First-principles data

clean m-HfO₂(001), C atom (bonded to 3 H and Al, and to Hf of the surface) of intact adsorbed AlMe3, θ = 0.95 nm⁻²
functional: r²SCAN ΔSCF on r²SCAN+rVV10 geometries
remark: its lab check passed, but had no case like this; the surface is metastable, as it has a lower form; at best metastable, as a reacted form is lower
core-level C 1s binding energy (from the vacuum level of the adsorbate-free surface, calibrated to one measured line): 289.18 eV

β-Si₃N₄(101̄0) surface with 4.5 NH₂ and 4.5 NH groups per nm², C atom (bonded to 2 H, C and Zn; one of 2 alike) of intact adsorbed ZnEt2, θ = 0.76 nm⁻²
functional: PBEsol ΔSCF on r²SCAN+rVV10 geometries
remark: its lab check passed, but had no case like this
core-level C 1s binding energy (from the vacuum level of the adsorbate-free surface, calibrated to one measured line): 287.78 eV